DFT results

1. regular Al–O bond near the a-Al2O3/SnO(001) interface, 0.4 Å into the amorphous Al2O3 from interface 1, total charge 0, reaction: Al-O + H2O → Al-OH + H-O: HISS (remark: one path at one site in one model; may include a change elsewhere in the stack; not checked against measurements) IS energy referenced to the separated reactants, neutral site and gas-phase H2O 1.11 eV, energy of the transition state with respect to the neutral site plus free H2O 1.43 eV, E_FS relative to neutral site + H2O(g) 0.06 eV
2. regular Si-Si bond near the SiO2/relaxed Si0.25Ge0.75(001) interface, 0.7 Å into the Si0.25Ge0.75 from interface 2, total charge 0, reaction: Si-Si + H2O → Si-OH + H-Si: r²SCAN (remark: one path at one site in one model; the bonds that change differ from those named; the reactants have a lower arrangement; not checked against measurements) IS energy referenced to the separated reactants, neutral site and gas-phase H2O 0.02 eV